DFT results

ωB97M-V//ωB97X-D3(BJ) gives dissociative electron attachment to gas-phase SnOF₂ yielding F⁻ and SnOF (remark: not checked against measurements) a thermochemical threshold energy at 0 K of 0.25 eV.
LAK + Landauer transport gives the (21-31) twin boundary in WC-type WC (remark: the same calculation in r2SCAN missed its lab check on pure metals' clean boundaries) a specific resistance of 15.2 fΩ m², a mean electron reflection probability of 75.8 % and a Landauer conductance per area of 0.04971 ×10¹⁵ S/m².